| Crystal | Symmetry | System | Functional | Remark | Lowest zone-center optical phonon frequency (negative if imaginary) [cm-1] |
|---|---|---|---|---|---|
| 2H-WS2 | P63/mmc, no. 194 | - | HSE06+D3 | - | 21.83 |
| Cu2ZnSiS2Se2 | Fmm2, no. 42 | biaxially strained by -1% in the (001) plane | GGA-PBEsol | - | 68.92 |
| SiC | P3m1, no. 156 | biaxially strained by -1.5% in the (11-20) plane | BEEF-vdW | - | 166.2 |
| Sc4In2CN | P-3m1 | - | PET-MAD-S 1.6 (machine-learned potential) | - | 60.62 |
| Zr4CN3 | P2/m, no. 10 | - | MACE-MPA-0 (machine-learned potential) | - | 163.4 |
| Ca2HgP2 | I4/mmm | - | r²SCAN | - | 59.74 |
| MgZrCo | Cmcm, no. 63 | pressurized to 3 GPa | EAM (force field) | doubtful: it relaxed to a cell whose proportions differ from the given one's by over 8% | 101.0 |
| SrAuSi | P-6m2, no. 187 | - | HSEsol | - | 102.6 |